Simulation summary

crystal, space group, case, theory, remark, result
monoclinic LaScNb2O8, C2, -, r²SCAN, -, direction-averaged hole mass m_h (harmonic mean) 1.946 mₑ
GaAlNP, P3m1, +0.8% biaxial strain in the (0001) plane, SevenNet-l3i5 (machine-learned potential), without LO-TO splitting, ω_max(Γ) 620 cm^-1